low cristobalite (silica), [110]–[001] shear strain: +2.25% by BKS (force field) → elastic strain energy 1.491 meV atom⁻¹, τ_shear 1.611 GPa